Li3ScAs2 in P-3m1 was studied in SevenNet-l3i5 (machine-learned potential), where its formation energy equals -0.90 eV per atom.